crystal & space group & case & method & remark & result & observed \\
\hline
wurtzite aluminum arsenide & - & (10-10) surface, 14.0 Å thin film & HSE06@PBE & - & calculated E$_{gap}$ 2.2 eV & bulk AlAs (F-43m): band gap 2.16 eV (approximate) \\
Fe$_{5}$Co$_{2}$Ni$_{3}$ & P2/m, monoclinic & - & EAM (force field) & without LO-TO splitting & top zone-centre optical mode 297 cm-1 & - \\
In$_{2}$AlPAs$_{2}$ & Cm, monoclinic & neutral In-site vacancy (VIn), 30-atom host supercell & LAK & doubtful: the moment doesn't fit the electron count, so bands are partly filled on this k-mesh & total spin magnetic moment of the cell 1.75 μB; largest atomic spin magnetic moment 0.341 μB & - \\
LaPd$_{2}$Al$_{2}$ & P4/nmm, tetragonal & (100) surface, 4.4 Å thin film & DFT (PBEsol) & - & mean density of states in a window of roughly ±0.2 eV centred on E$_{F}$ 0.690 states/eV per atom & - \\
Hg$_{3}$BiSbS$_{2}$Cl$_{8}$ & Cm, monoclinic & - & rVV10 & - & longitudinal sound speed in the polycrystalline material 2.887 km s⁻¹; polycrystalline shear wave velocity 1.408 km s⁻¹; Debye temperature derived from elastic moduli 156.5 K & - \\
cobalt chloride & P-3m1, trigonal & 2D sheet, 1L & revPBE & - & net spin moment 1.0 Bohr magnetons per atom & - \\
Mo$_{4}$GaS$_{8}$ & F-43m, cubic & (001) surface, 4.9 Å thin film & DFT (PBE) & - & surface energy γ 0.4 J/m² & - \\
MgCdZnO$_{3}$ & P3m1, trigonal & (11-20) surface, 4.7 Å thin film & DFT (PBE) & - & valence band maximum below the vacuum level 5.4 eV & - \\
LaLuS$_{3}$ & P2$_{1}$/m, monoclinic & (100) surface, 20.6 Å thin film & DFT (PBEsol) & - & valence band maximum below the vacuum level 5.6 eV & - \\
thallium bismuth selenide & R-3m, rhombohedral & (11-20) surface, 10.8 Å thin film & LAK & - & valence band maximum below the vacuum level 4.6 eV & - \\
Sc4AlN5 & Immm & (010) surface, 8.9 Å film & r2SCAN meta-GGA & - & average nearest-neighbor distance ⟨d$_{NN}$⟩ 2.145 Å; distance between the top and bottom atomic planes of the slab 6.675 Å; shortest interatomic distance d$_{min}$ 2.053 Å & - \\
InSn & P4/mmm, tetragonal & (110) surface, 11.7 Å thin film & DFT-LDA & - & mean density of states in a window of roughly ±0.2 eV centred on E$_{F}$ 0.507 states/eV per atom & - \\
SrPb$_{3}$ & Pm-3m, cubic & - & DFT (PBEsol) & - & mean density of states in a window of roughly ±0.4 eV centred on E$_{F}$ 0.405 states/eV per atom & - \\
beta-indium monoselenide & P6$_{3}$/mmc, hexagonal & Ge dopant on an In site (GeIn), -4.5% (0001) epitaxial strain, dopant fraction 1/16 & PBE+D3(BJ) & - & lattice parameter a 3.852 Å; c-axis lattice parameter 17.24 Å; avg. dopant–NN distance (4 neighbors) 2.601 Å; change in average atomic volume -0.356 % & - \\
rock-salt tin selenide & - & (001) surface, 12.0 Å thin film & DFT (PBE) & - & average nearest-neighbor distance ⟨d$_{NN}$⟩ 2.767 Å; distance between the top and bottom atomic planes of the slab 9.032 Å; shortest interatomic distance d$_{min}$ 2.762 Å & - \\
ZrSeTe & R3m, rhombohedral & 2D sheet, thickness of 3 layers & PBE+D3(BJ) & doubtful & electron affinity (EA) 5.2 eV & - \\
FeB-type titanium monosilicide & - & (010) surface, 3.6 Å thin film & DFT (PBE) & - & mean density of states in a window of roughly ±0.2 eV centred on E$_{F}$ 0.846 states/eV per atom & - \\
BC$_{8}$ & - & 2D sheet, two solute atoms near each other & RPBE & doubtful: it includes the strain energy of another functional's geometry & pair association energy (negative favors association) 1.024 eV & - \\
Zr$_{4}$CN$_{3}$ & C2/m, monoclinic & - & DFT (PBEsol) & - & mean density of states in a window of roughly ±0.4 eV centred on E$_{F}$ 0.282 states/eV per atom & - \\
ScGe$_{2}$SbTe$_{5}$ & P3m1, trigonal & neutral Sb-on-Ge antisite (SbGe) (site 2 of 2), 36-atom host supercell & rev-vdW-DF2 & - & calculated largest gap near E$_{F}$ 0.369 eV; calculated electronic gap between occupied and empty levels 0.000 eV & - \\
L12 TiCo3 & Pm-3m & - & DFT (PBEsol) & - & mean density of states in a window of roughly ±0.2 eV centred on E$_{F}$ 1.324 states/eV per atom; average Fermi velocity 2.307 10⁵ m/s; electron spin polarization in an energy window around E$_{F}$ -42.26 %; largest atomic spin magnetic moment 0.915 μB & - \\
Ca$_{3}$Au & Pnma, orthorhombic & (010) surface, 4.9 Å thin film & DFT (PBEsol) & doubtful & mean density of states in a window of roughly ±0.2 eV centred on E$_{F}$ 0.845 states/eV per atom & - \\
HfSnO$_{4}$ & P-42$_{1}$m, tetragonal & neutral Sn-site vacancy (VSn), 48-atom host supercell & DFT (PBEsol) & - & calculated largest gap near E$_{F}$ 2.649 eV; calculated electronic gap between occupied and empty levels 0.000 eV & - \\
Ge$_{3}$Si & P3m1, trigonal & neutral Ge-on-Si antisite (GeSi), 36-atom host supercell & r2SCAN meta-GGA & - & calculated largest gap near E$_{F}$ 0.301 eV; calculated electronic gap between occupied and empty levels 0.301 eV & - \\
NbMoS2Se2 & P-6m2 & neutral S-on-Se antisite, 24-atom cell & optB88-vdW & doubtful: the cells may differ in a second way, such as a distortion that only some of them made, so their differences needn't come from the stated change & mean density of states in a window of roughly ±0.4 eV centred on E$_{F}$ 0.451 states/eV per atom & - \\
Cd2SnO4 & Pbam & neutral O interstitial, 28-atom cell & DFT (PBE) & - & calculated largest gap near E$_{F}$ 0.259 eV; calculated electronic gap between occupied and empty levels 0.259 eV & - \\
TaNb$_{3}$Mo$_{2}$ & P-3m1, trigonal & - & DFT (PBEsol) & - & formation energy per atom -0.1 eV per atom & - \\
Pb$_{2}$Sn$_{4}$Se$_{3}$Te$_{3}$ & P2/m, monoclinic & Bi dopant on a Sn site (BiSn) (site 2 of 2), substituted fraction x = 1/8 & revTPSS & - & calculated electronic gap between occupied and empty levels 0.000 eV & - \\
HfZrCN & R3m, rhombohedral & (11-20) surface, 6.5 Å thin film & DFT (PBE) & - & surface energy γ 3.0 J/m² & - \\
Cs$_{2}$SnBr$_{2}$I$_{4}$ & Imm2, orthorhombic & (110) surface, 13.7 Å thin film & PET-OMat-S (machine-learned potential) & - & surface energy γ 0.0 J/m² & - \\
platinum diselenide & - & 2D sheet & DFT (PBE) & doubtful: the k-points may have missed a band edge, or a crossing of bands & electron affinity (EA) 4.3 eV & - \\
Pb$_{2}$CaWO$_{6}$ & I4/m, tetragonal & - & DFT (PBE) & - & hole conductivity effective mass (directional harmonic mean) 0.836 m0 & - \\